DFT results

compound & symmetry & theory & phonon cutoff frequency from r2SCAN [cm^-1] & lowest r2SCAN frequency of phonon modes that double the primitive cell (negative if imaginary) [cm^-1] & band-edge frequency ratio f_upper/f_lower of the first phononic bandgap calculated with r2SCAN (1 if no gap exists) \\
\hline
MgAl2SiN4 & Pc & r²SCAN, harmonic & 975 & 134 & 1.03 \\